At the r²SCAN level, hexagonal Y2Fe17N3 (yttrium iron nitride) (P6_3/mmc) shows a dNN(Fe–N) of 1.88 Å, a first-neighbor distance r(Fe–Fe) of 2.39 Å and a dNN(Y–N) of 2.45 Å.
According to r²SCAN, orthorhombic V4W3Rh intermetallic (Pmmm) has a ρλ figure of merit along the worst transport axis of 11.4 ×10⁻¹⁶ Ω m².
At the r²SCAN level, ZrAs2O7 (P21/c) shows a DOS effective mass md* of the conduction band of 1.6 m₀, an effective density of states at the conduction band edge at 300 K of 5e+19 cm^-3, an energy separation to the next conduction band of 0.00 eV, a mh* of 26 m₀, a density-of-states mass md* for holes of 14 m₀ and a 300 K effective density of valence-band states NV of 1.3e+21 cm^-3.
At the r²SCAN+U+rVV10 level, triclinic BaMnSn2Br8 (barium manganese tin bromide) (P-1) shows an average Ba Bader charge of 1.60 e, an average Mn Bader charge of 1.35 e, an average Sn Bader charge of 1.18 e and an average Br Bader charge of -0.67 e.
According to r²SCAN+U, monoclinic CaLaMnNbO6 (Pc) has a ΔE_hull of 50 meV/atom and a mass density of 5.09 g/cc.
According to r²SCAN, trigonal Ba3BiHf2O9 (barium bismuth hafnium oxide) (P-3m1) has a bulk modulus divided by modulus of rigidity of 1.68, a longitudinal wave velocity of 5.73 km s⁻¹, a vt of 3.30 km s⁻¹, an average sound speed v_avg of 3.67 km s⁻¹, a Debye temperature of 440 K and a κL,min of 1.1 W/(m K).
According to HSE, monoclinic Ce6CO5 (C2/m) has a largest unsigned sphere-projected magnetic moment among cerium sites of 0.93 μ_B.
At the r²SCAN level, monoclinic Sr3CuN2 (strontium copper nitride) (C2/c) shows an avg. Bader vol. (Sr) of 23.4 Å³, an avg. Bader vol. (Cu) of 21.6 Å³ and an avg. Bader vol. (N) of 20.0 Å³.